Calculated properties

1. rhombohedral LaAlO3 [R-3c], +0.75% uniaxial strain along [11-20]: PBEsol (remark: doubtful) hole conductivity effective mass (directional harmonic mean) 1.534 mₑ
2. RuNb2C [P6_3/mmc]: PBE E_f -0.4 eV per atom
3. CaFeSi2O6 [C2/c], spins ferromagnetic: PBEsol highest spin moment of any atom 3.396 Bohr magnetons
4. Cd3Zn5 [Pmm2], at 3 GPa: AM05 density of states within about 0.2 eV of the Fermi energy 0.251 states/eV per atom
5. rhombohedral TiBaO3: PBEsol0 calculated band gap 4.8 eV; vs measured: TiBaO3 (perovskite, P4mm): band gap = 3.3 eV (approximate)
6. HgAg2SiTe4 [I-42m]: SevenNet-0 (machine-learned potential) softest optical mode frequency at q = 0 (negative if unstable) 25.26 cm⁻¹
7. InS, 2D slab: PBE+D3 calculated direct band gap 1.924 eV
8. Fe3O4 [F-43m]: LDA+U total magnetic moment per atom 1.3 μB/atom; vs measured: Fe3O4 (inverse spinel, Fd-3m): saturation moment per atom = 0.57 μB (0 K, rounded value)